First-principles data

With r2SCAN+rVV10, we obtain for EtOH adsorbed on bare amorphous InGaZnO4 (undissociated, 0.86 molecules/nm²) (remark: one small patch, and a learned potential made the glass) a slab deformation energy of 0.32 eV, a ΔE_def of the adsorbate of 0.11 eV, an adsorbate-surface interaction energy E_int at the adsorbed geometry of -2.15 eV and a nonlocal dispersion contribution to the adsorption energy of -0.23 eV.
With PBEsol at r2SCAN's lattice, we obtain for V(Si)–N(C) in 4H-silicon carbide (space group No. 186) (4H polytype, charge -3, Cs symmetry, atom: the defect's N, with 3 Si as neighbours) an Einstein wavenumber ν̃_E in the stiffest direction with the remaining atoms held fixed of 760 1/cm.
With r2SCAN-D4/SMD//B3LYP-D4, we obtain for the aqueous cleavage of the Si-Si bond of Si(BH3⁻)(SiH3)(OH)-SiH3 (a cluster model of silicon with boron) by HF (3 additional explicit waters, etchant concentration 1 mol/L, associative mechanism, alternative to the lowest-energy path located) (remark: this method missed its lab check) a Gibbs energy of activation at 25 °C taken as the largest increase from the reactants or any preceding minimum of 99.2 kJ/mol.
With DFT-LDA, we obtain for a 2D In₂S₃ monolayer of the α-In₂Se₃ structure type (in a form with sixfold metals and the middle anion centred (AbCaB), on its own relaxed lattice) (remark: not checked against measurements) an energy relative to the polar phase of -46.54 meV per 5-atom cell.
Calculations on Ca-doped m-ZrO₂ (P21/c), 6.25 cat% Ca, with 3.12% compensating O vacancies (no applied stress, one SQS realization with cell contents Zr₃₀Ca₂O₆₂) with r2SCAN+rVV10 yield a mean Bader charge on Ca atoms of 1.57 e, a mean Bader charge on Zr atoms of 2.68 e and a mean Bader charge on O atoms of -1.35 e.
Calculations on an O atom (neighbours Zn at 1.98 Å (which has 3 O), In at 2.08 Å (6 O), In at 2.16 Å (6 O); 3.37 Å from the defect) at an O vacancy (charge 0; the missing O was bonded to 1 In and 2 Zn; nearest metals In at 1.8 Å, Zn at 1.8 Å, Zn at 2.2 Å, Zn at 2.8 Å and In at 3.4 Å) in amorphous In-Ga-Zn oxide (In:Ga:Zn = 1:1:2) with r2SCAN meta-GGA (remark: not checked against measurements; a learned potential made the glass; with the core hole its sign may differ) yield an O 1s binding energy shift without final-state effects, relative to the O average in the defect-free film of -0.63 eV and a ΔE_B(O 1s, initial state) with respect to the same site in the defect-free cell of -0.47 eV.
Calculations on an F atom (bonded to Hf; accepting an H bond from N; F-Hf 1.98 Å; one of 3 alike) of intact adsorbed HfF4 on amorphous Si₃N₄ with areal densities of 4.3 × 10¹⁴ NH₂/cm² and 4.3 × 10¹⁴ NH/cm² (adsorbate coverage of 0.86 per nm²) with r2SCAN+rVV10 (remark: one small patch, and a learned potential made the glass; the surface is metastable, as it has a lower form) yield a H···A contact length of the accepted hydrogen bond (D = N) of 1.90 Å and a vertical distance above the highest heavy atom of the adsorbate-free surface of 0.2 Å.
Calculations on wz-AlN:Mg,Hf with 8.33% Mg and 8.33% Hf as percentages of all cation sites ((0001) film, +2% biaxial strain, one Al₄₀Mg₄Hf₄N₄₈ SQS, single-domain) with r2SCAN+rVV10 yield a clamped-ion contribution to the piezoelectric constant e33 of -0.32 C/m², an internal-strain term of e33 of 2.76 C/m² and an elastic constant C33 without internal-strain relaxation of 397 GPa.
With HSE06 hybrid DFT, we obtain for Ti-doped tetragonal HfO₂ (P42/nmc) with 12.5% of the cation sites substituted (no applied stress, one SQS realization with cell contents Hf₂₈Ti₄O₆₄) (remark: not checked against measurements; the tetragonal cell is distorted, and is tetragonal only on average) a calculated energy band gap (counting any defect levels) of 4.96 eV.
Calculations on dissociation of adsorbed NHNH into 2 adsorbed NH on Ru(101̄1) with r2SCAN+rVV10//rev-vdW-DF2 (remark: the same calculation in rev-vdW-DF2 missed its lab check) yield a transition-state energy relative to the adsorbed reactant of 0.61 eV and a transition-state energy referenced to the vapor-phase reactant of -3.07 eV.
With transition-state theory on ωB97M-V//r2SCAN+rVV10, we obtain for the reaction Mo(CO)6 → Mo(CO)5* + CO at a full inhibitor layer of 2,2,6,6-tetramethyl-3,5-heptanedione (enol) (bound by Hthd + OH* → C11H19O2* + H2O; 1.4 per nm²), less one molecule per cell, on amorphous SiO2 with 4.1 OH per nm² (1.45 nm² cell, gas at 10 Pa) (remark: not checked against measurements; from a constrained structure, not a true saddle; one patch of a glass that a learned potential made; the slab has a lower form; with estimated vibrations) an Arrhenius activation energy of the reaction from the adsorbed state at 250 °C of 1.49 eV, a log10 k_fwd (k_fwd in s⁻¹, adsorbed reactant) at 250 °C of -2.3, a common logarithm of the rate coefficient for the reverse process (per second) at 250 °C of 4.4 and a log10 of the reaction probability at 250 °C of -11.2.
Calculations on the elementary step MoOF₄* + H* → MoOF₃* + HF* on Mo(110) with rev-vdW-DF2 (remark: this method puts whole depositions too far uphill) yield a reaction energy with each species adsorbed separately of 1.09 eV.
Calculations on the reaction H2 → H* + H* (opening one of the surface's Si-Si bonds) on H-capped silicon (100)-(2×1) surface, one H on each atom of the dimers (1.18 nm² supercell) with r2SCAN+rVV10 (remark: this method missed its lab check on barriers) yield a surface reaction barrier starting from the adsorbed state of 2.54 eV and an apparent activation energy relative to the separated reactants of 2.50 eV.
Calculations on OBO(ads) → BO(ads) + O(ads) on the Rh(111) surface with r2SCAN+rVV10//rev-vdW-DF2 (remark: not checked against measurements; the slab's lower magnetic state isn't used) yield a reaction energy with each species adsorbed separately of 0.57 eV.
With rev-vdW-DF2, we obtain for NH on Ni(111) (surface cell area 0.85 nm²) a surface work function at 9.4 adsorbates/nm² of 2.93 eV and a layer-averaged Bader charge of the adsorbates at a surface density of 9.4 nm⁻² of -0.63 e.
With rev-vdW-DF2, we obtain for substitutional Mo at the Si site 1.9 Å below the Co/Si-terminated CoSi₂(110) surface (remark: this method missed its lab check on pure metals) a substitution energy of Mo for Si relative to bulk Mo and bulk Si of 0.62 eV and a segregation energy E_seg with respect to the same type of site at a depth of 3.8 Å (negative if this site is favoured) of -0.12 eV.